Calculations on a substitutional chlorine atom in Si (silicon) with DD-RSH-CAM yield a distance between Cl and its nearest neighbor Si in the 0 charge state of 2.33 Å and a magnitude of the Cl displacement from its lattice site for defect charge 0 of 0.58 Å.